Computed values

- ilmenite-type CuVO₃ in R3̄: PBEsol with ACBN0's U's average ACBN0 Hubbard U on the p orbitals of the most electronegative anion 6.9 eV